First-principles data

[MACE-MPA-0 (machine-learned potential)] Ba5As3 in P63/mcm, +1.5% biaxial strain in the (0001) plane: elastic strain energy = 3.223 meV atom⁻¹, average in-plane stress (tensile positive) = 0.887 GPa
[MACE-MPA-0+D3(BJ) (machine-learned potential)] ZrTe5 in No. 63, -3% biaxial strain in the (001) plane: elastic strain energy = 11.16 meV atom⁻¹, average in-plane stress (tensile positive) = -1.884 GPa
[rigid-ion Morse (force field)] Sr2Sc2O5 in No. 123, -3% uniaxial strain along [100]: elastic strain energy = 3.935 meV atom⁻¹, uniaxial stress σ (positive in tension) = -2.599 GPa
[PET-OMAD-S+D3(BJ) (machine-learned potential)] C6H8N2O2 in No. 14, -1% biaxial strain in the (010) plane: elastic strain energy = 0.200 meV atom⁻¹, average in-plane stress (tensile positive) = -0.377 GPa
[PET-OMAD-S (machine-learned potential)] Ag9Cu in No. 83, +1.5% biaxial strain in the (100) plane: elastic strain energy = 2.691 meV atom⁻¹, average in-plane stress (tensile positive) = 1.748 GPa
[vdW-DF2] Cu2CdSnTe4 in No. 121, +2% uniaxial strain along [110]: elastic strain energy = 1.622 meV atom⁻¹, uniaxial stress σ (positive in tension) = 0.770 GPa
[rev-vdW-DF2] InSb3S2Te4 in Pm, +2% biaxial strain in the (001) plane: elastic strain energy = 4.268 meV atom⁻¹, average in-plane stress (tensile positive) = 1.126 GPa
[PBEsol] 4H-ZnS in No. 186, +1% uniaxial strain along [0001]: elastic strain energy = 0.661 meV atom⁻¹, uniaxial stress σ (positive in tension) = 1.216 GPa